| Crystal | Symmetry | Case | Method | Electron affinity [eV] |
|---|---|---|---|---|
| CuAgS(100) slab | #63 | 5.9 Å film | PBE | 3.7 |